Simulation summary

At the PBEsol on HSE06 geometries level, a Ge vacancy (charge 0; 2.1 Å into the Si0.75Ge0.25 from the interface; nearest its centre are Si at 0.8 Å, Si at 2.1 Å and O at 2.2 Å) in a stack of SiO2 on (001)-oriented Si0.75Ge0.25 strained to match the silicon lattice (remark: atoms' shifts narrowly missed their lab check; one small model of the interface; the alloy is an ordered stand-in) shows a change in initial-state Si 2p binding energy caused by the defect at one atom 0.8 Å from its centre of 0.41 eV, a change in initial-state Si 2p binding energy caused by the defect at one atom 2.1 Å from its centre of -0.33 eV, a change in initial-state O 1s binding energy caused by the defect at one atom 2.2 Å from its centre of -0.22 eV, a change in initial-state Ge 2p binding energy caused by the defect at one atom 2.3 Å from its centre of -0.20 eV, a change in initial-state Si 2p binding energy caused by the defect at one atom 2.4 Å from its centre of -0.32 eV and a change in initial-state O 1s binding energy caused by the defect at one atom 2.4 Å from its centre of -0.51 eV.
At the PBEsol on HSE06 geometries level, Si on C's site (charge +2; 2.6 Å into the 4H-SiC from the interface; nearest its centre are Si at 0.0 Å, C at 1.9 Å and C at 1.9 Å) in a stack of heterostructure of SiO2 on 4H-SiC with (11-20) substrate orientation (remark: atoms' shifts narrowly missed their lab check; one small model of the interface; includes a wider rearrangement of the stack; atoms move off their sites) shows a change in initial-state Si 2p binding energy caused by the defect at one atom 3.3 Å from its centre of 0.96 eV, a defect-induced C 1s XPS binding energy shift in the initial-state approximation for the one atom of the lower-valued of 2 types located 3.3 Å from the center of the defect of 0.35 eV and an initial-state C 1s core-electron binding energy shift (ΔCEBE) induced by the defect on one atom lying 3.3 Å from its centre, the higher in value of 2 classes at that radius of 0.44 eV.
According to PBEsol on HSE06 geometries, an O vacancy with added Cl (charge 0; spin moment 1 μB; 0.6 Å into the orthorhombic Hf0.5Zr0.5O2 from the interface; nearest its centre are Cl at 0.0 Å, Zr at 2.4 Å and Hf at 2.5 Å) in a stack of o-Hf0.5Zr0.5O2(100) on a-SiO2 (remark: atoms' shifts narrowly missed their lab check; one small model of the interface; the alloy is an ordered stand-in) has a change in initial-state Si 2p binding energy caused by the defect at one atom 2.8 Å from its centre of 0.18 eV, a change in initial-state Hf 4f binding energy caused by the defect at one atom 2.8 Å from its centre of 0.24 eV, a change in initial-state Si 2p binding energy caused by the defect at one atom 2.9 Å from its centre of 0.20 eV, a defect-induced O 1s XPS binding energy shift in the initial-state approximation for the one atom of the lower-valued of 2 types located 2.9 Å from the center of the defect of -0.12 eV, a defect-induced O 1s core-level binding energy shift (initial-state approximation, mean of 2 atoms at 2.9 Å from the defect centre, higher-valued of 2 groups there) of 0.10 eV and a change in initial-state O 1s binding energy caused by the defect at one atom 3.0 Å from its centre of 0.13 eV.
At the PBEsol on HSE06 geometries level, a Si dangling bond (backed by three Si, a model of the Pb1 centre) with P in place of the Si (charge 0; 0.9 Å into the Si from the interface; nearest its centre are P at 0.0 Å, Si at 2.2 Å and Si at 2.3 Å) in a stack of Si4O5N2 on Si(001) (remark: atoms' shifts narrowly missed their lab check; one small model of the interface) shows an initial-state Si 2p core-electron binding energy shift (ΔCEBE) induced by the defect on one atom lying 3.8 Å from its centre, the higher in value of 2 classes at that radius of 0.08 eV, a change in initial-state O 1s binding energy caused by the defect at one atom 3.9 Å from its centre of -0.04 eV, a change in initial-state Si 2p binding energy caused by the defect at one atom 3.9 Å from its centre of 0.04 eV and a change in initial-state Si 2p binding energy caused by the defect at one atom 4.0 Å from its centre of 0.07 eV.
According to PBEsol on HSE06 geometries, a Si vacancy with added 2 H (charge 0; 2.5 Å into the Si0.75Ge0.25 from the Si0.75Ge0.25/SiO2 interface at the channel's upper face; nearest its centre are H at 0.9 Å, H at 0.9 Å and Si at 2.3 Å) in a stack of HfO2/SiO2 on (001) Si0.75Ge0.25 coherently strained to silicon (remark: atoms' shifts narrowly missed their lab check; one small model of the interface; the alloy is an ordered stand-in) has a change in initial-state Si 2p binding energy caused by the defect at one atom 4.3 Å from its centre of -0.09 eV, a change in initial-state Si 2p binding energy caused by the defect at one atom 4.4 Å from its centre of -0.08 eV and a change in initial-state Si 2p binding energy caused by the defect at one atom 4.5 Å from its centre of -0.10 eV.